{"formula": "c-GaN with 10^15 cm⁻³ of Mg incorporated during growth (1030 °C, anion share 1, 10^0 bar hydrogen) and a subsequent anneal at 975 °C", "xc": "r²SCAN", "remark": "hydrogen from H2 or its compound with the anion, whichever gives it the lower chemical potential", "Fermi level at 300 K [eV]": 0.297, "acceptor level [eV]": 0.127}
{"formula": "hexagonal ZnNiTb", "sg": "No. 189", "xc": "r2SCAN", "density [g/cm³]": 8.93, "energy above competing phases [meV/atom]": 4, "states at Fermi level [per eV per atom]": 0.69}
{"formula": "NbOF3", "sg": "Cmcm", "xc": "r²SCAN+rVV10", "volume [Å³ per atom]": 12.8}
{"formula": "rhombohedral Pd₆Y₃Ca₃H", "sg": "No. 146", "case": "spin polarization neglected", "xc": "r2SCAN", "formation energy [eV per atom]": -0.74}
{"formula": "AlN containing phosphorus as an impurity", "xc": "HSE06 with charge correction, and PBE+U band edges corrected to HSE06", "level above the valence edge [eV]": 0.9310}
{"formula": "Y3Pd4", "sg": "R-3", "xc": "r2SCAN", "net magnetic moment [μB per atom]": 0.00}
{"formula": "ScIr2Si2", "sg": "I4/mmm", "xc": "PBEsol", "density [g/cm³]": 10.44, "states at Fermi level [per eV per atom]": 0.39}
{"formula": "CdGaI3", "sg": "P-31m", "xc": "r²SCAN+rVV10", "formation energy [eV per atom]": -0.42}
{"formula": "monoclinic Sc₂O₂IBr", "sg": "No. 12", "xc": "HSE06+D3", "calculated band gap [eV]": 3.76}
{"formula": "Tc3Al3Ge2Si", "sg": "C2", "xc": "r2SCAN", "net magnetic moment [μB per atom]": 0.00}
{"formula": "(101̄2)-oriented hexagonal BeZrSi surface", "sg": "No. 194", "xc": "r²SCAN+rVV10", "surface energy [J/m²]": 2.28}
{"formula": "tetragonal ordered Cd₀.₇₅Zn₀.₂₅S", "sg": "No. 121", "xc": "HSE06+D3", "volume [Å³ per atom]": 23.1}
{"formula": "monoclinic TiCu₂GeS₄", "sg": "No. 8", "xc": "r2SCAN", "formation energy [eV per atom]": -0.72}
{"formula": "monoclinic ReWAlO₈", "sg": "No. 8", "xc": "r2SCAN", "volume [Å³ per atom]": 14.1}
{"formula": "trigonal Cd₂Ti₂O", "sg": "No. 164", "xc": "r2SCAN", "formation energy [eV per atom]": -1.10}
{"formula": "tetragonal Al₁₃Hf₂Mg₂Sc₃", "sg": "No. 99", "xc": "r2SCAN", "net magnetic moment [μB per atom]": 0.00}
{"formula": "rhombohedral AlInZnSe₄", "sg": "No. 160", "xc": "r²SCAN+rVV10", "density [g/cm³]": 5.06, "energy above competing phases [meV/atom]": 86, "cohesive energy [eV/atom]": 3.47}
{"formula": "(001)-oriented tetragonal AlRh₃BaP₂ surface", "sg": "No. 129", "xc": "r2SCAN", "surface energy [J/m²]": 0.73}
{"formula": "HfZrO2", "sg": "P-6", "xc": "HSE06", "calculated band gap [eV]": 0.18}
{"formula": "orthorhombic SnSrS₃", "sg": "No. 62", "xc": "r2SCAN", "density [g/cm³]": 4.37, "energy above competing phases [meV/atom]": 4, "cohesive energy [eV/atom]": 4.08}
{"formula": "(112)-oriented TiAl3-type InPd₃ surface", "xc": "r²SCAN+rVV10", "surface energy [J/m²]": 1.60}
{"formula": "LaDySi", "sg": "Pnma", "xc": "r2SCAN", "formation energy [eV per atom]": -0.66}
{"formula": "rhombohedral AlBa₂SbO₆", "sg": "No. 166", "xc": "r2SCAN", "binding energy of a hydrogen-like donor [meV]": 36.97, "orbital radius of a hydrogen-like donor [Å]": 11.7, "static permittivity that screens a point charge": 16.4}
{"formula": "Mo2Au6AlC", "sg": "Pmm2", "xc": "r2SCAN", "volume [Å³ per atom]": 15.8}